DFT results

HSE06+D3(BJ)//r2SCAN+rVV10 run on Cu_2/H:Si(100)-(2×1), each dimer atom singly H-capped, lowest-energy geometry found, no chemical reaction with the support (remark: the same calculation in r2SCAN+rVV10 missed its lab check) finished: mean adsorption energy per atom relative to free atoms (positive = exothermic) = 2.11 eV